Computed values

crystal	symmetry	functional	remark	formation enthalpy [eV per atom]
OSb2Sr4	I4mm, #107	DFT-LDA	doubtful: it includes the strain energy of another functional's geometry	-1.72